First-principles data

According to DFT-PBE, Ba2SrCaZr4O12 in I4/mmm has a formation energy from the elements of -3.2 eV atom⁻¹.
According to optB86b-vdW, TiSnS4 in C2/m (remark: doubtful: it includes the strain energy of another functional's geometry) has a formation energy from the elements of -0.9 eV atom⁻¹.
According to MACE-MPA-0 (machine-learned potential), Rb2CdCl4 in I4/mmm has a formation energy from the elements of -1.7 eV atom⁻¹.
At the PBE+D3 level, SiGe2N4 in P21/m (remark: doubtful: it includes the strain energy of another functional's geometry) shows a formation energy from the elements of -0.4 eV atom⁻¹.
At the SevenNet-0 (machine-learned potential) level, Nb3Bi in Pm-3n shows a formation energy from the elements of 0.1 eV atom⁻¹.
At the DFT-r2SCAN level, Na3AgIn2 in Fd-3m shows a formation energy from the elements of -0.2 eV atom⁻¹.
At the DFT-PBEsol level, Al2InB3SbAs5 in Cm shows a formation energy from the elements of 0.1 eV atom⁻¹.
According to PET-OMat-S (machine-learned potential), Sc2NbVAl4Sb4 in C222 has a formation energy from the elements of -0.2 eV atom⁻¹.
According to optB88-vdW, Y4SbAsS3 in P-6m2 has a formation energy from the elements of -1.8 eV atom⁻¹.
According to AM05, Ge2Si3 in C2/m (remark: doubtful: it includes the strain energy of another functional's geometry) has a formation energy from the elements of 0.0 eV atom⁻¹.
At the PW91 level, CoCu in P-6m2 (remark: doubtful: it includes the strain energy of another functional's geometry) shows a formation energy from the elements of 0.2 eV atom⁻¹.
At the r2SCAN+D3(BJ) level, CsKGeF6 in P3m1 (remark: doubtful: it includes the strain energy of another functional's geometry) shows a formation energy from the elements of -3.0 eV atom⁻¹.
According to MACE-MPA-0+D3(BJ) (machine-learned potential), Mg2Zn5CdO8 in Pm has a formation energy from the elements of -1.8 eV atom⁻¹.
According to WC, Ga5PAs4 in R3m (remark: doubtful: it includes the strain energy of another functional's geometry) has a formation energy from the elements of -0.3 eV atom⁻¹.
At the PBE+D3 level, AlInP6O18 in P1 (remark: doubtful: it includes the strain energy of another functional's geometry) shows a formation energy from the elements of -2.2 eV atom⁻¹.
At the SevenNet-0 (machine-learned potential) level, La2ScAlO6 in I4/m shows a formation energy from the elements of -3.4 eV atom⁻¹.
According to PET-OMAD-S (machine-learned potential), Hg3ZnSeSTe2 in Cm has a formation energy from the elements of -0.2 eV atom⁻¹.
At the MACE-MPA-0 (machine-learned potential) level, PdNiBi2 in P-3m1 shows a formation energy from the elements of -0.2 eV atom⁻¹.
According to DFT (LDA), tetragonal silicon disulfide (remark: doubtful: it includes the strain energy of another functional's geometry) has a formation energy from the elements of -0.7 eV atom⁻¹. In experiments on SiS2 (Ibam), the formation enthalpy is -250.6 kJ/mol (298 K).
At the DFT (LDA) level, Mo4S3Te2Se3 in Pm (remark: doubtful: it includes the strain energy of another functional's geometry) shows a formation energy from the elements of -0.7 eV atom⁻¹.
According to DFT-PBEsol, CoNi2Si6 in Immm has a formation energy from the elements of -0.5 eV atom⁻¹.
According to PET-OMAD-S (machine-learned potential), BiInSb2Te6 in Cm (remark: doubtful: it includes the strain energy of another functional's geometry) has a formation energy from the elements of -0.2 eV atom⁻¹.
According to DFT-PBE, SrCdAs2O7 in P-1 (remark: doubtful: it includes the strain energy of another functional's geometry) has a formation energy from the elements of -1.6 eV atom⁻¹.
At the DFT (LDA) level, In3GaTe4 in I422 shows a formation energy from the elements of -0.2 eV atom⁻¹.